Simulation summary

According to ωB97M-V//ωB97X-D3(BJ), gaseous Ni(PF3)3 (name: tris(trifluorophosphine)nickel) has a Ni 3d share of the orbital emptied by vertical ionization of 91 %, a Ni 4s share of the orbital emptied by vertical ionization of 6 % and a root-mean-square radius of the orbital emptied by vertical ionization of 0.8 Å.